First-principles data

We ran r²SCAN on the (2 0 1) facet of tetragonal MnFe5Al2 (P-4m2, no. 115) and found that its surface energy is 2.02 J/m². We ran r2SCAN+rVV10 on trigonal CuCo4Pd2Te12 (P-31m, no. 162) and found that its density is 8.01 g/cm³, its energy above competing phases is 19 meV/atom, its cohesive energy is 3.54 eV/atom and its states at Fermi level is 0.34 per eV per atom. We ran r²SCAN on ThIr4Pt8 (I4/mmm) and found that its density is 19.75 g/cm³, its cohesive energy is 6.41 eV/atom and its states at Fermi level is 0.783 per eV per atom. We ran r2SCAN+D4 on trigonal ScTe2 (P-3m1, no. 164) and found that its shear modulus is 5 GPa and its Young's modulus is 15 GPa. We ran r²SCAN on triclinic CsTi5O8 (P1, no. 1) and found that its density is 4.55 g/cm³, its energy above competing phases is 53 meV/atom and its cohesive energy is 6.32 eV/atom. We ran r²SCAN on tetragonal KGd3MgHfO8 (P-421m, no. 113) and found that its shear modulus is 55 GPa and its Young's modulus is 143 GPa. We ran r2SCAN+rVV10 on monoclinic K3Sr16Sm5SbAsS22 (Cm, no. 8) and found that its formation energy is -2.31 eV per atom. We ran r2SCAN+rVV10 on triclinic CsHg (P-1, no. 2) and found that its formation energy is -0.24 eV per atom. We ran r2SCAN+rVV10 on pyrite IrTe2 and found that its magnetic moment is 0.00 μB per atom. We ran r2SCAN+U on the (10-14) surface of TiVO3 (R3c) and found that its surface energy is 1.65 J/m². When LiHf2N3 (Immm) is calculated with r²SCAN, the formation energy is -1.78 eV per atom. We ran r²SCAN on SrLa4Al6O16 (Pm) and found that its shear modulus is 90 GPa and its Young's modulus is 226 GPa.